r²SCAN+rVV10 predicts that the (001) surface of Li2Cr2O7 in Pnma (remark: about 0.4 eV less on a face of like energy) has a semilocal EA of 5.50 eV and an ionisation potential from a semi-local functional of 8.48 eV.
r²SCAN+rVV10 predicts that orthorhombic Pr2 S5 Th1 in #62 has a shear modulus of 42 GPa and an E of 106 GPa.
r2SCAN gives cubic Ru1 Sc2 Sn1 in #225 a B$_0$ of 105 GPa.
r2SCAN predicts that the (111) surface of Ta2Nb3Re5 in P4/mmm has a vacuum work function of 4.47 eV.
r²SCAN+rVV10 gives trigonal B2 Hf1 O6 Sr1 in #163 a shear modulus of 48 GPa and an E of 126 GPa.
r2SCAN gives monoclinic Cl4 H2 K6 Ni1 O12 Pt1 S4 in #8 a calculated minimum direct band gap of 1.96 eV.
HSE06 gives triclinic Al2 Li8 S7 in #2 a calculated bandgap energy of 4.42 eV.
r²SCAN+rVV10 predicts that a (110) slab of tetragonal In2 Mg1 P4 Si1 in #121 has a surface energy σ of 0.95 J/m^2.